Computed values

When the step from cyclo[C(CH(CH$_3$)$_2$)CH(O)CHC(CH$_3$)CHCH]* and O* (initial state) to cyclo[C(CH(CH$_3$)$_2$)CH(O)CHC(CH$_2$)CHCH]* and OH* (final state) on the Ru(0001) facet is calculated with harmonic transition-state theory on r2SCAN+rVV10//rev-vdW-DF2 (remark: the same calculation in rev-vdW-DF2 missed its lab check on barriers), the lg(k$_f$/s⁻¹) at 200 °C, site-normalised, unit coverages is -0.5, the lg(k$_f$/s⁻¹) at 300 °C, site-normalised, unit coverages is 1.8, the lg(k$_f$/s⁻¹) at 400 °C, site-normalised, unit coverages is 3.5 and the log10 of the reverse rate constant in s⁻¹ at 300 °C, per site at unit coverages is 2.8. When the reaction Co(CH3C(O)CHC(CH2)O)* → Co* + CH3C(O)CHC(CH2)O* on Al/Co-terminated CoAl(110) is calculated with harmonic transition-state theory on optB88-vdW//rev-vdW-DF2 (remark: the same calculation in rev-vdW-DF2 missed its lab check on barriers; the saddle has no imaginary mode on a rigid slab; the program warned about an electronic state), the log10 of the rate constant of the forward reaction in s⁻¹ at 200 °C is 6.7, the log10 of the rate constant of the forward reaction in s⁻¹ at 300 °C is 7.6 and the log10 of the rate constant of the forward reaction in s⁻¹ at 400 °C is 8.2. When dissociation of adsorbed Mo(cyclo[CCHCHCHCH])(CH$_2$CHCH$_2$)(CO)$_2$ into Mo(CH$_2$CHCH$_2$)(CO)$_2$* and cyclo[CCHCHCHCH]* on Mo(321) is calculated with harmonic transition-state theory on RPBE//rev-vdW-DF2 (remark: the saddle has no imaginary mode on a rigid slab), the log10 of the rate constant of the forward reaction in s⁻¹ at 200 °C is 8.6, the log10 of the rate constant of the forward reaction in s⁻¹ at 300 °C is 9.4, the log10 of the rate constant of the forward reaction in s⁻¹ at 400 °C is 9.9 and the log10 of the reverse rate constant in s⁻¹ at 300 °C, per site at unit coverages is -2.8. When the reaction Cu(C2H5)* → Cu* + C2H5* on Al-terminated θ-CuAl2(001) is calculated with harmonic transition-state theory on r2SCAN+rVV10//rev-vdW-DF2 (remark: the same calculation in rev-vdW-DF2 missed its lab check on barriers), the log10 of the rate constant of the forward reaction in s⁻¹ at 200 °C is 7.1, the log10 of the rate constant of the forward reaction in s⁻¹ at 300 °C is 8.0 and the log10 of the rate constant of the forward reaction in s⁻¹ at 400 °C is 8.6. We ran harmonic transition-state theory on RPBE//rev-vdW-DF2 on the reaction Al(acac)I2* → Al(acac)I* + I* on Al/Rh-terminated RhAl(110) (acac: acetylacetonate) (remark: an adsorbate has partly split; the barrier may be too low, as DFT didn't follow the whole path) and found that its log10 of the rate constant of the forward reaction in s⁻¹ at 200 °C is 12.1, its log10 of the rate constant of the forward reaction in s⁻¹ at 300 °C is 12.2 and its log10 of the rate constant of the forward reaction in s⁻¹ at 400 °C is 12.2. When the reaction AlCpI* → Al(Cp)* + I* on Al-terminated Al3Ti(110) is calculated with harmonic transition-state theory on optB88-vdW//rev-vdW-DF2 (remark: the same calculation in rev-vdW-DF2 missed its lab check on barriers; only an estimate, as no saddle converged), the log10 of the rate constant of the forward reaction in s⁻¹ at 200 °C is 8.9, the log10 of the rate constant of the forward reaction in s⁻¹ at 300 °C is 9.4, the log10 of the rate constant of the forward reaction in s⁻¹ at 400 °C is 9.8 and the log10 of the reverse rate constant in s⁻¹ at 300 °C, per site at unit coverages is 10.1. When CH$_3$C(CH)CH$_3$(a) → CH$_3$C(CH)CH$_2$(a) + H(a) on the Cu(111) facet is calculated with harmonic transition-state theory on RPBE//rev-vdW-DF2, the log10 of the rate constant of the forward reaction in s⁻¹ at 200 °C is -0.5, the log10 of the rate constant of the forward reaction in s⁻¹ at 300 °C is 1.7, the log10 of the rate constant of the forward reaction in s⁻¹ at 400 °C is 3.3 and the log10 of the reverse rate constant in s⁻¹ at 300 °C, per site at unit coverages is 7.6. We ran harmonic transition-state theory on r2SCAN+rVV10//rev-vdW-DF2 on CH$_2$CCHCH* + O* -> CH$_2$CCHC* + OH* on Ir (111) (remark: the same calculation in rev-vdW-DF2 missed its lab check on barriers) and found that its lg(k$_f$/s⁻¹) at 200 °C, site-normalised, unit coverages is -1.0, its lg(k$_f$/s⁻¹) at 300 °C, site-normalised, unit coverages is 1.5, its lg(k$_f$/s⁻¹) at 400 °C, site-normalised, unit coverages is 3.3 and its log10 of the reverse rate constant in s⁻¹ at 300 °C, per site at unit coverages is 3.6. We ran harmonic transition-state theory on r2SCAN+rVV10//rev-vdW-DF2 on SiHOC(CH$_3$)(CHC(CH$_3$)(O))_ad → acac_ad + SiH_ad on CoSi$_2$(111) (Si termination) (acac: acetylacetonate) (remark: the same calculation in rev-vdW-DF2 missed its lab check on barriers; the barrier may be too low, as DFT didn't follow the whole path) and found that its log10 of the rate constant of the forward reaction in s⁻¹ at 200 °C is -0.4, its log10 of the rate constant of the forward reaction in s⁻¹ at 300 °C is 2.0, its log10 of the rate constant of the forward reaction in s⁻¹ at 400 °C is 3.7 and its log10 of the reverse rate constant in s⁻¹ at 300 °C, per site at unit coverages is 2.6. When the surface reaction CH$_3$C* → CH$_2$C* + H* on the Al-terminated γ-TiAl(110) surface is calculated with harmonic transition-state theory on RPBE//rev-vdW-DF2, the log10 of the rate constant of the forward reaction in s⁻¹ at 200 °C is 2.7, the log10 of the rate constant of the forward reaction in s⁻¹ at 300 °C is 4.3, the log10 of the rate constant of the forward reaction in s⁻¹ at 400 °C is 5.5 and the log10 of the reverse rate constant in s⁻¹ at 300 °C, per site at unit coverages is 5.0. We ran harmonic transition-state theory on optB88-vdW//rev-vdW-DF2 on nitrogen transfer from adsorbed CH$_2$N to the Si-terminated (10$\bar{1}$1) surface of hexagonal MoSi$_2$ to form adsorbed CH$_2$ (remark: the same calculation in rev-vdW-DF2 missed its lab check on barriers) and found that its log10 of the rate constant of the forward reaction in s⁻¹ at 200 °C is 3.8, its log10 of the rate constant of the forward reaction in s⁻¹ at 300 °C is 5.5, its log10 of the rate constant of the forward reaction in s⁻¹ at 400 °C is 6.8 and its log10 of the reverse rate constant in s⁻¹ at 300 °C, per site at unit coverages is 3.1. We ran harmonic transition-state theory on r2SCAN+rVV10//rev-vdW-DF2 on WCl$_6$* + Zn* -> WCl$_5$* + ZnCl* on W (110) (remark: the same calculation in rev-vdW-DF2 missed its lab check on barriers; only an estimate, as no saddle converged) and found that its lg(k$_f$/s⁻¹) at 200 °C, site-normalised, unit coverages is 11.5, its lg(k$_f$/s⁻¹) at 300 °C, site-normalised, unit coverages is 11.7, its lg(k$_f$/s⁻¹) at 400 °C, site-normalised, unit coverages is 11.8 and its log10 of the reverse rate constant in s⁻¹ at 300 °C, per site at unit coverages is -18.9. When the surface dissociation step HN(CH$_3$)$_2$* + * → N(CH$_3$)$_2$* + H* on Al/Sc-terminated Al$_3$Sc(111) is calculated with harmonic transition-state theory on RPBE//rev-vdW-DF2, the log10 of the rate constant of the forward reaction in s⁻¹ at 200 °C is 3.2, the log10 of the rate constant of the forward reaction in s⁻¹ at 300 °C is 5.0, the log10 of the rate constant of the forward reaction in s⁻¹ at 400 °C is 6.3, the log10 of the reverse rate constant in s⁻¹ at 300 °C, per site at unit coverages is 5.6 and the log10 of the fraction of gas-phase collisions with the surface that lead to reaction at 300 °C is -8.0. When the reaction Mo(NH)Cl4* → Mo(HCl)NCl3* on Mo/N-terminated β-Mo2N(001) is calculated with harmonic transition-state theory on rev-vdW-DF2 (remark: this method missed its lab check on barriers; no saddle was found on the path), the log10 of the rate constant of the forward reaction in s⁻¹ at 200 °C is -1.4, the log10 of the rate constant of the forward reaction in s⁻¹ at 300 °C is 1.6 and the log10 of the rate constant of the forward reaction in s⁻¹ at 400 °C is 3.6. When the reaction H2* → 2 H* on Si-terminated C54-TiSi2(111) precovered with 8.8 Si per nm² (A = 1.36 nm²) is calculated with harmonic transition-state theory on optB88-vdW//rev-vdW-DF2 (remark: the same calculation in rev-vdW-DF2 missed its lab check on clean surfaces' barriers; DFT didn't follow the whole path), the log10 of the rate constant of the forward reaction in s⁻¹ at 200 °C is 0.8, the log10 of the rate constant of the forward reaction in s⁻¹ at 300 °C is 2.3, the log10 of the rate constant of the forward reaction in s⁻¹ at 400 °C is 3.5, the log10 of the reverse rate constant in s⁻¹ at 300 °C, per site at unit coverages is 3.0 and the log10 of the fraction of gas-phase collisions with the surface that lead to reaction at 300 °C is -8.9. When the reaction O3* → O2* + O* on Rh(111) precovered with 6.0 Cl per nm² (1.01 nm² cell) is calculated with harmonic transition-state theory on rev-vdW-DF2 (remark: this method missed its lab check on clean surfaces' barriers; an adsorbed state may be short-lived; it may split as it lands; the saddle has no imaginary mode on a rigid slab; the saddle is mainly another motion than the bond's breaking), the log10 of the rate constant of the forward reaction in s⁻¹ at 200 °C is 11.2, the log10 of the rate constant of the forward reaction in s⁻¹ at 300 °C is 11.5 and the log10 of the rate constant of the forward reaction in s⁻¹ at 400 °C is 11.6. We ran harmonic transition-state theory on r2SCAN+rVV10//rev-vdW-DF2 on the reaction SiF$_2$N(CH$_3$)$_2$* → N(CH$_3$)$_2$* + SiF$_2$* on Si-terminated PtSi(011) (axes b < a < c) (remark: the same calculation in rev-vdW-DF2 missed its lab check on barriers) and found that its log10 of the rate constant of the forward reaction in s⁻¹ at 200 °C is 5.6, its log10 of the rate constant of the forward reaction in s⁻¹ at 300 °C is 6.9, its log10 of the rate constant of the forward reaction in s⁻¹ at 400 °C is 7.9 and its log10 of the reverse rate constant in s⁻¹ at 300 °C, per site at unit coverages is 7.5. When the reaction RuO4* → RuO3* + O* on Al-terminated RuAl(100) precovered with 6.5 CH3 per nm² (A = 1.07 nm²) is calculated with harmonic transition-state theory on r2SCAN+rVV10//rev-vdW-DF2 (remark: the same calculation in rev-vdW-DF2 missed its lab check on clean surfaces' barriers; the surface itself rearranges; the layer rearranges into a higher form than its reference, and a lower one may exist; the barrier may be too high, as the path starts above the reactants' lowest state; the saddle has no imaginary mode on a rigid slab; may be too fast, as any rise to the separated fragments isn't counted), the log10 of the rate constant of the forward reaction in s⁻¹ at 200 °C is -0.5, the log10 of the rate constant of the forward reaction in s⁻¹ at 300 °C is 1.9 and the log10 of the rate constant of the forward reaction in s⁻¹ at 400 °C is 3.5. We ran harmonic transition-state theory on r2SCAN+rVV10//rev-vdW-DF2 on the reaction Hf(NH3)Cl4* → Hf(HCl)(NH2)Cl3* on Hf/N-terminated HfN(100) (remark: the same calculation in rev-vdW-DF2 missed its lab check on barriers; the program warned about an electronic state) and found that its log10 of the rate constant of the forward reaction in s⁻¹ at 200 °C is -4.5, its log10 of the rate constant of the forward reaction in s⁻¹ at 300 °C is -1.6, its log10 of the rate constant of the forward reaction in s⁻¹ at 400 °C is 0.5 and its common logarithm of the rate constant of the back reaction in s⁻¹ at 300 °C is 11.4. We ran harmonic transition-state theory on rev-vdW-DF2 on the reaction Ta(NH2)F4* → Ta(NH2)F3* + F* on N-terminated ε-TaN(10-11) (remark: this method missed its lab check on barriers) and found that its log10 of the rate constant of the forward reaction in s⁻¹ at 200 °C is 10.1, its log10 of the rate constant of the forward reaction in s⁻¹ at 300 °C is 10.6, its log10 of the rate constant of the forward reaction in s⁻¹ at 400 °C is 11.0 and its log10 of the reverse rate constant in s⁻¹ at 300 °C, per site at unit coverages is 1.4. When splitting of chemisorbed SiICH3 into adsorbed SiCH3 and an iodine adatom on Si-terminated Mo3Si(110) is calculated with harmonic transition-state theory on r2SCAN+rVV10//rev-vdW-DF2 (remark: the same calculation in rev-vdW-DF2 missed its lab check on barriers), the log10 of the rate constant of the forward reaction in s⁻¹ at 200 °C is 11.9, the log10 of the rate constant of the forward reaction in s⁻¹ at 300 °C is 12.1, the log10 of the rate constant of the forward reaction in s⁻¹ at 400 °C is 12.2 and the log10 of the reverse rate constant in s⁻¹ at 300 °C, per site at unit coverages is 9.6. When the dissociation of SiH$_2$N(C(CH$_3$)(NCH$_3$))(CH$_3$)* into Me-amd* and SiH$_2$* on the Si-terminated IrSi(011) surface (axes b < a < c) (Me-amd: N,N'-dimethylacetamidinate) is calculated with harmonic transition-state theory on RPBE//rev-vdW-DF2, the log10 of the rate constant of the forward reaction in s⁻¹ at 200 °C is 3.5, the log10 of the rate constant of the forward reaction in s⁻¹ at 300 °C is 5.1, the log10 of the rate constant of the forward reaction in s⁻¹ at 400 °C is 6.2 and the log10 of the reverse rate constant in s⁻¹ at 300 °C, per site at unit coverages is 2.7. When Ta(C$_2$H$_5$)F$_4$* + H* → TaF$_4$* + C$_2$H$_6$* on Al-terminated Al$_3$Ta(110) is calculated with harmonic transition-state theory on RPBE//rev-vdW-DF2 (remark: a lower minimum lies just before the saddle), the lg(k$_f$/s⁻¹) at 200 °C, site-normalised, unit coverages is 11.0, the lg(k$_f$/s⁻¹) at 300 °C, site-normalised, unit coverages is 11.4 and the lg(k$_f$/s⁻¹) at 400 °C, site-normalised, unit coverages is 11.7. When the surface dissociation step CH$_3$C(CH$_3$)N* + * → CH$_3$C(CH$_2$)N* + H* on Ni/Si-terminated NiSi(111) is calculated with harmonic transition-state theory on optB88-vdW//rev-vdW-DF2 (remark: the same calculation in rev-vdW-DF2 missed its lab check on barriers), the log10 of the rate constant of the forward reaction in s⁻¹ at 200 °C is 4.9, the log10 of the rate constant of the forward reaction in s⁻¹ at 300 °C is 6.5, the log10 of the rate constant of the forward reaction in s⁻¹ at 400 °C is 7.5 and the log10 of the reverse rate constant in s⁻¹ at 300 °C, per site at unit coverages is 1.7.